{"compound": "Zn2SnO4 (101) [spinel (111)] with a MgB7 (001) overlayer", "method": "r2SCAN+rVV10", "work of separation W_sep [J/m2]": 2.33, "shortest interatomic distance across the interface [Å]": 1.48, "interfacial dipole energy [eV]": 0.331}
{"compound": "NiSi (111) with a Ti8C5 (01-12) overlayer", "method": "r2SCAN+rVV10", "work of separation W_sep [J/m2]": 3.44, "shortest interatomic distance across the interface [Å]": 1.85, "work function of Ti8C5 minus that of NiSi [eV]": -0.852}
{"compound": "LaGaO3 (110) with a rhombohedral MoS2 (0001) overlayer", "method": "r2SCAN+rVV10", "work of separation W_sep [J/m2]": 0.377, "shortest interatomic distance across the interface [Å]": 3.06, "interfacial dipole energy [eV]": 0.106}
{"compound": "rhombohedral Ga2O3 (01-12) with a Rh2O3 (100) overlayer", "method": "r2SCAN+rVV10", "work of separation W_sep [J/m2]": 3.58, "shortest interatomic distance across the interface [Å]": 1.95, "interfacial dipole energy [eV]": -0.380}
{"compound": "hexagonal CdS (10-10) with a SnS (100) overlayer", "method": "r2SCAN+rVV10", "work of separation W_sep [J/m2]": 0.386, "shortest interatomic distance across the interface [Å]": 2.77, "interfacial dipole energy [eV]": -0.862}
{"compound": "Fm-3m KF(100) on P-4m2 Si3Ge(110) [diamond structure (100)]", "method": "r2SCAN+rVV10", "work of separation W_sep [J/m2]": 0.438, "shortest interatomic distance across the interface [Å]": 1.83, "interfacial dipole energy [eV]": -3.98}
{"compound": "P4/mmm CoPt(001) on Pm-3m Po(100)", "method": "r2SCAN+rVV10", "work of separation W_sep [J/m2]": 2.06, "shortest interatomic distance across the interface [Å]": 2.59, "work function of CoPt minus that of Po [eV]": 0.0238}
{"compound": "Li3Sb (110) with a Cu (111) overlayer, lattice match 2", "method": "r2SCAN+rVV10", "remark": "this method failed a lab check: work of separation", "work of separation W_sep [J/m2]": 1.67}
{"compound": "Co(0001) on CaO(001) (rock salt structure)", "method": "r2SCAN+rVV10", "remark": "this method failed a lab check: a work of adhesion's change between two substrates", "work of separation W_sep [J/m2]": 0.950, "adhesion work (no more than twice the surface energy of the metal) [J/m2]": 0.952, "equilibrium contact angle [deg]": 129}
{"compound": "Rb2PtS2 (011) with a MgO (100) overlayer", "method": "r2SCAN+rVV10", "work of separation W_sep [J/m2]": 0.385, "shortest interatomic distance across the interface [Å]": 2.94, "interfacial dipole energy [eV]": 0.841}
{"compound": "Pmmn Cu3Sn(100) on Fm-3m Li2Te(111)", "method": "r2SCAN+rVV10", "remark": "this method failed a lab check: work of separation", "work of separation W_sep [J/m2]": 0.445}
{"compound": "Fm-3m NaCl(100) on Pnnm FeP2(101)", "method": "r2SCAN+rVV10", "work of separation W_sep [J/m2]": 0.336, "shortest interatomic distance across the interface [Å]": 3.08, "interfacial dipole energy [eV]": -0.684}
{"compound": "Ta2O5 (110) with a rhombohedral Al2O3 (01-12) overlayer", "method": "r2SCAN+rVV10", "work of separation W_sep [J/m2]": 1.36, "shortest interatomic distance across the interface [Å]": 1.87, "interfacial dipole energy [eV]": -0.392}
{"compound": "C2/m TiO(001) on P63mc GaN(11-20)", "method": "r2SCAN+rVV10", "remark": "this method failed a lab check: work of separation", "work of separation W_sep [J/m2]": 2.53}
{"compound": "W5Si3 (100) with a bcc W (100) overlayer", "method": "r2SCAN+rVV10", "work of separation W_sep [J/m2]": 4.63, "shortest interatomic distance across the interface [Å]": 2.42, "work function of W minus that of W5Si3 [eV]": -0.0932}
{"compound": "Nb3Sn (100) with a ZrC (100) overlayer", "method": "r2SCAN+rVV10", "work of separation W_sep [J/m2]": 2.72, "shortest interatomic distance across the interface [Å]": 2.06, "work function of ZrC minus that of Nb3Sn [eV]": 0.320}
{"compound": "CuBSe2 (101) with a SrTiO3 (100) overlayer", "method": "r2SCAN+rVV10", "work of separation W_sep [J/m2]": 0.715, "shortest interatomic distance across the interface [Å]": 1.95, "interfacial dipole energy [eV]": -0.552}
{"compound": "BAs (111)A with a Mo2C (101) overlayer, lattice match 3", "method": "r2SCAN+rVV10", "remark": "this method failed a lab check: work of separation", "work of separation W_sep [J/m2]": 3.48}
{"compound": "P63/mmc Ti2AlN(10-10) on F-43m GaSb(110)", "method": "r2SCAN+rVV10", "remark": "this method failed a lab check: work of separation", "work of separation W_sep [J/m2]": 1.11}
{"compound": "Fm-3m CaF2(111) on C2/m Zn2V2O7(110)", "method": "r2SCAN+rVV10", "work of separation W_sep [J/m2]": 0.865, "shortest interatomic distance across the interface [Å]": 2.10, "interfacial dipole energy [eV]": -0.996}
{"compound": "ZnGeN2 (100) with a MgCl2 (0001) overlayer", "method": "r2SCAN+rVV10", "work of separation W_sep [J/m2]": 0.294, "shortest interatomic distance across the interface [Å]": 3.25, "interfacial dipole energy [eV]": -0.236}
{"compound": "Fm-3m Na2Se(111) on Pnma SnSe(100)", "method": "r2SCAN+rVV10", "work of separation W_sep [J/m2]": 0.366, "shortest interatomic distance across the interface [Å]": 3.06, "interfacial dipole energy [eV]": -1.02}
{"compound": "CaTe (100) with a CdF2 (111) overlayer", "method": "r2SCAN+rVV10", "work of separation W_sep [J/m2]": 0.781, "shortest interatomic distance across the interface [Å]": 2.23, "interfacial dipole energy [eV]": 0.466}
{"compound": "SiS2 (010) with a BeTe (110) overlayer, lattice match 3", "method": "r2SCAN+rVV10", "work of separation W_sep [J/m2]": 0.176, "shortest interatomic distance across the interface [Å]": 3.61, "interfacial dipole energy [eV]": 0.0627}